La₂FeIn in P4/mmm by AM05 -> calculated band gap 0.00 eV
BaSrBi₂O₆ in Cm by r2SCAN (remark: doubtful: two programs disagree under PBEsol) -> median energy of the optical transitions 3.397 eV